DFT results

crystal & space group & system & theory & a-axis ρ₀λ figure of merit in the constant-mean-free-path approximation [×10⁻¹⁶ Ω m²] & ρ₀λ product along c (constant mean free path approximation) [×10⁻¹⁶ Ω m²] & resistivity-mean free path product ρλ in the constant-λ approximation (from the orientationally averaged conductivity) [×10⁻¹⁶ Ω m²] \\
\hline
calcium palladium silicide CaPd2Si2 & I4/mmm & after r2SCAN structural relaxation & HSE06 hybrid DFT & 11.1 & 11.4 & 11.2 \\
Ni-Ga compound Ni2Ga3 & P-3m1 & after r2SCAN structural relaxation & DFT (PBEsol) & 11.3 & 17.8 & 12.9 \\
Nb-Zn compound Nb6Zn7 & R-3m & after r2SCAN structural relaxation & r2SCAN meta-GGA & 36.7 & 24.6 & 31.6 \\
Pt-Tl compound PtTl2 & I4/mcm & after r2SCAN structural relaxation & r2SCAN meta-GGA & 14.5 & 21.4 & 16.3 \\